Calculated properties

compound  case  method  remark  result
O-doped zinc-blende Ga0.75Sc0.25N with 6.25% anion substitution and compensating cation vacancies on 2.08% of cation sites  stress-free, one quasi-random Ga35Sc12N45O3 cell  r²SCAN  not checked against measurements  total energy difference with respect to the wurtzite phase 50.0 meV per formula unit
gas-phase dissociative ionization e⁻ + PhPO3H2 → C6H6O3P (SMILES [O]P(=O)(O)c1ccccc1) + H⁺ + 2 e⁻  parent molecule: phenylphosphonic acid  PBE0-D3(BJ)//ωB97X-D3(BJ)  not checked against measurements  thermochemical threshold at 0 K 18.22 eV